tetragonal NiGe<sub>4</sub> (P4/mmm)
functional: r²SCAN+rVV10
Fermi-level density of states: 0.36 per eV per atom

tetragonal V<sub>2</sub>Rh<sub>3</sub>In (P4/mmm)
functional: r2SCAN meta-GGA
Fermi-level density of states: 0.60 per eV per atom

Zr2TiC2 (C2/m)
functional: r2SCAN meta-GGA
Fermi-level density of states: 0.35 per eV per atom

Sc3Rh2Pd (P4/mmm)
functional: r2SCAN meta-GGA
Fermi-level density of states: 0.41 per eV per atom

Y2CuGa3 (P3m1)
functional: r2SCAN meta-GGA
Fermi-level density of states: 0.20 per eV per atom

monoclinic ScPdAs (P2<sub>1</sub>/m)
functional: r2SCAN meta-GGA
Fermi-level density of states: 0.12 per eV per atom

Ca2LaZn6 (P6/mmm)
functional: r2SCAN meta-GGA
Fermi-level density of states: 0.66 per eV per atom

La4Te2S3 (Cmce)
functional: r²SCAN+rVV10
Fermi-level density of states: 0.24 per eV per atom

tetragonal ZrTiSb (P4/nmm)
functional: r2SCAN meta-GGA
Fermi-level density of states: 0.56 per eV per atom

Zr6CoGa2H10 (P-62c)
functional: r2SCAN meta-GGA
Fermi-level density of states: 0.16 per eV per atom

cubic Sr<sub>2</sub>Ni<sub>6</sub>B (Fm-3m)
functional: r2SCAN meta-GGA
Fermi-level density of states: 0.37 per eV per atom

Na3PtSb2 (Immm)
functional: r²SCAN+rVV10
Fermi-level density of states: 0.26 per eV per atom

hexagonal SrPd<sub>3</sub>Sn<sub>2</sub> (P6/mmm)
functional: r2SCAN meta-GGA
Fermi-level density of states: 0.49 per eV per atom

La3Ni2IrZn3 (P-62m)
functional: r2SCAN meta-GGA
Fermi-level density of states: 0.58 per eV per atom

beta-LaNi<sub>5</sub>H<sub>7</sub>
functional: r2SCAN meta-GGA
Fermi-level density of states: 0.31 per eV per atom

orthorhombic NiCuAl (Pnma)
functional: r2SCAN meta-GGA
Fermi-level density of states: 0.31 per eV per atom

monoclinic Mn<sub>4</sub>FeGa (C2/m)
functional: r2SCAN meta-GGA
Fermi-level density of states: 0.40 per eV per atom

orthorhombic Hf<sub>4</sub>NbRh<sub>3</sub> (Pmmm)
functional: r2SCAN meta-GGA
Fermi-level density of states: 0.58 per eV per atom

tetragonal BiSc<sub>8</sub>S<sub>4</sub> (I4/m)
functional: r2SCAN meta-GGA
Fermi-level density of states: 0.49 per eV per atom

Ni2RhPt9 (P4/mmm)
functional: r2SCAN meta-GGA
Fermi-level density of states: 1.17 per eV per atom

orthorhombic Ti<sub>2</sub>MnSi<sub>2</sub> (Immm)
functional: r2SCAN meta-GGA
Fermi-level density of states: 0.29 per eV per atom

orthorhombic MnPd<sub>3</sub>Au<sub>2</sub> (Cmmm)
functional: r2SCAN meta-GGA
Fermi-level density of states: 0.26 per eV per atom

orthorhombic YTiP (Pnma)
functional: r2SCAN meta-GGA
Fermi-level density of states: 0.13 per eV per atom

orthorhombic BaCu<sub>3</sub>Al<sub>2</sub> (Cmcm)
functional: r2SCAN meta-GGA
Fermi-level density of states: 0.46 per eV per atom